Simulation summary

Compound & Symmetry & Case & Theory & Remark & Result \\
\hline
Rb2Te & P63/mmc & - & GW (G₀W₀@PBE) & - & theoretical minimum vertical band gap 2.959 eV \\
Co3Fe4Ni & No. 65 & -0.5% equibiaxial strain in (001) & DFT (LDA) & - & theoretical electronic band gap 0.00 eV \\
YReIr2Si2 & Cmmm & - & DFT-PBE & - & theoretical electronic band gap 0.00 eV \\
FeMnNi3Pd3 & No. 25 & - & vdW-DF & doubtful: it includes the strain energy of another functional's geometry & ΔH_f -0.05 eV atom⁻¹ \\
CrCsO6Te2 & No. 186 & - & DFT-r2SCAN & - & theoretical band gap on the k-point mesh, which may exceed the true gap (0 if below 0.1 eV) 2.31 eV \\
AlAs2Ga3P2 & No. 38 & -2.4% uniaxial deformation along [010] & GFN1-xTB (tight binding) & - & total energy per atom referenced to zero strain 3.901 meV per atom; σ_uniaxial (tensile > 0) -2.389 GPa \\
Pd4Pt2Si3 & No. 38 & - & PET-OMat-S (machine-learned potential) & - & bulk modulus K 183 GPa \\
VO2 & Fm-3m & - & LDA+U & - & magnetic moment 0.33 Bohr magnetons per atom \\